Calculated properties

* tantalum nitride (Ta2N) in No. 162, interstitial S atom, other low-energy S position, neighbour shell 6 Ta/1 N, with host N displaced from ideal sites, 2.07 Å from the nearest ideal Ta site: r2SCAN meta-GGA closest S-Ta contact 2.29 angstrom, closest S-N contact 2.74 angstrom, off-centre distance of S from the nearest N vacancy site 2.3 angstrom